Calculated properties

(001) orthorhombic Fe3Ni2 surface (Pmna), 11.3 Å film / hybrid DFT (HSE06) / electronic density of states near the Fermi level (within about 0.2 eV): 0.404 states/eV per atom / degree of spin polarisation around E_F: -50.05 % / highest spin moment of any atom: 3.171 μB
(110) tetragonal Nb5In surface (P4/mmm), 9.6 Å film / DFT (r2SCAN) / electronic density of states near the Fermi level (within about 0.2 eV): 1.091 states/eV per atom
ScV4Ru5 (P4/mmm), (110) surface, 8.5 Å film / hybrid DFT (HSE06) / electronic density of states near the Fermi level (within about 0.2 eV): 0.485 states/eV per atom
monoclinic La5Ag4 (C2/m) / DFT-PBEsol / electronic density of states near the Fermi level (within about 0.2 eV): 1.253 states/eV per atom / G_VRH: 12.90 GPa / isotropic Young's modulus in the Voigt–Reuss–Hill (VRH) scheme: 35.48 GPa / Poisson's ratio (Voigt–Reuss–Hill average): 0.375 / v_L (polycrystal): 2.968 km s⁻¹ / polycrystalline shear wave velocity: 1.328 km s⁻¹